{"formula": "tetragonal Nb5Te4", "sg": "#87", "case": "dilute limit of Cu doping", "xc": "DFT-r2SCAN", "remark": "it replaces Nb", "heat of solution at saturation [eV]": 0.44, "change of volume [Å³ per solute atom]": 4.8}
{"formula": "tetragonal CaLaSn", "sg": "#139", "case": "(1 0 3) facet, Ca termination above La", "xc": "DFT-r2SCAN", "work function [eV]": 2.43}